Computed values

revPBE+D3(BJ) gives SrSnO3 (Imma) (at 7.5 GPa) (remark: doubtful: it includes the strain energy of another functional's geometry) an enthalpy difference with respect to the Pm-3m structure of -55.89 meV atom⁻¹.